Crystal; Method; Remark; Inverse interface capacitance with relaxed ions [m²/F]; Added equivalent oxide thickness with relaxed ions [Å]
lanthanum oxybromide (001) grown on nickel (110); r2SCAN+rVV10; "an idealized interface; this method failed its lab check"; -0.5; -0.2